Calculated properties

formula & system & theory & remark & result \\
\hline
ferroelectric o-phase (Pca21) Hf$_{0.5}$Zr$_{0.5}$O$_2$ (001) layer between two grounded Ti-terminated TiN (111) contacts & 8 cation planes thick, ordered alloy, rock-salt TiN strained to fit the film, abrupt single-domain model, polarization counted from cubic fluorite, with 1/2 O removed and 1/2 N added for each outermost cation at its top interface, polarized toward the top interface & r2SCAN+rVV10 & not checked against measurements; the film became distorted at an interface & P$_z$(mid-film structure) − P$_z$(cubic fluorite) at zero field 51.1 μC/cm2; D-field in the middle of the film 49.9 μC/cm2; mid-film ε$_⊥$ (vs. bulk clamped to the film's in-plane lattice) 0.2 %; mean out-of-plane polar cation–anion displacement δ$_z$ in the bulk crystal 0.29 angstrom \\
RuAl/Hf$_{0.5}$Zr$_{0.5}$O$_2$/RuAl capacitor (polar Pca2_1 (001) film, (110) electrodes, short-circuited) & 8 cation planes thick, ordered alloy, CsCl-type RuAl strained to fit the film, abrupt single-domain model, polarization counted from cubic fluorite, with 1/2 O removed and 1/2 F added for each outermost cation at its top interface, polarized away from the top interface & r2SCAN+rVV10 & not checked against measurements & P$_z$(mid-film structure) − P$_z$(cubic fluorite) at zero field 56.2 μC/cm2; D-field in the middle of the film 56.7 μC/cm2; mid-film ε$_⊥$ (vs. bulk clamped to the film's in-plane lattice) -0.2 %; mean out-of-plane polar cation–anion displacement δ$_z$ in the bulk crystal 0.29 angstrom \\
TaC/Zn$_{0.67}$Mg$_{0.33}$O/TaC stack in short circuit ((0001)-oriented wurtzite film, Ta-terminated (111) electrodes) & 8 cation planes thick, ordered alloy with zigzag chains of the rarer cation, rock-salt TaC strained to fit the film, single domain & r2SCAN+rVV10 & not checked against measurements; an interface reacted; a band edge is near the Fermi level in r2SCAN+rVV10, so carriers may spill into the film & zero-field out-of-plane polarisation of the structure at the film centre, referenced to the layered hexagonal structure 81.8 μC/cm2; D-field in the middle of the film 81.2 μC/cm2 \\
short-circuited capacitor of tetragonal P4mm KNbO$_3$(001) with VN(001) electrodes & 16 cation planes thick, ending in NbO2 below and KO above, rock-salt VN strained to fit the film, started as one domain, polarized away from the top interface & r2SCAN+rVV10 & not checked against measurements; carriers spilled into the film in r2SCAN+rVV10, so barriers and fields reflect a pinned band edge, not the interface & polarization perpendicular to the film for the geometry of its central layers, taken at zero electric field 36.9 μC/cm2 \\
wurtzite Al$_{0.67}$Sc$_{0.33}$N(0001) film sandwiched between two Mo(110) electrodes under short-circuit boundary conditions & 8 cation planes thick, ordered alloy with zigzag chains of the rarer cation, bcc Mo strained to fit the film, abrupt single-domain model, with Ru in place of the metal of the electrode's first plane at its top interface, polarized away from the top interface & r2SCAN+rVV10 & not checked against measurements; an electrode reconstructed & zero-field out-of-plane polarisation of the structure at the film centre, referenced to the layered hexagonal structure 105.2 μC/cm2; D-field in the middle of the film 104.6 μC/cm2; mid-film ε$_⊥$ (vs. bulk clamped to the film's in-plane lattice) 0.0 % \\
a shorted capacitor of wurtzite ZnO (0001) between Ta-ended TaC(111) electrodes & 8 cation planes thick, rock-salt TaC strained to fit the film, single domain & r2SCAN+rVV10 & not checked against measurements; an interface reacted; carriers spilled into the film in r2SCAN+rVV10, so barriers and fields reflect a pinned band edge, not the interface & zero-field out-of-plane polarisation of the structure at the film centre, referenced to the layered hexagonal structure 88.0 μC/cm2 \\
TiN/Al$_{0.67}$Sc$_{0.33}$N/TiN stack in short circuit ((0001)-oriented wurtzite film, Ti-terminated (111) electrodes) & 8 cation planes thick, ordered alloy with zigzag chains of the rarer cation, rock-salt TiN strained to fit the film, single domain, with Y in place of all the outermost cations at its top interface, polarized away from the top interface & r2SCAN+rVV10 & not checked against measurements; the electrode is strained by up to 5.6%; carriers spilled into the film in r2SCAN+rVV10, so barriers and fields reflect a pinned band edge, not the interface & zero-field out-of-plane polarisation of the structure at the film centre, referenced to the layered hexagonal structure 118.4 μC/cm2; D-field in the middle of the film 126.0 μC/cm2 \\
shorted capacitor of monoclinic (P21/c) HfO2 (001) between RuAl(110) electrodes & 8 cation planes thick, clamped to the polar phase's lattice, twofold axis a along the polar phase's long axis, CsCl-type RuAl strained to fit the film, abrupt single-domain model & r2SCAN+rVV10 & not checked against measurements & P$_z$(mid-film structure) − P$_z$(cubic fluorite) at zero field 0.5 μC/cm2; D-field in the middle of the film 0.6 μC/cm2; mid-film ε$_⊥$ (vs. bulk clamped to the film's in-plane lattice) 0.2 % \\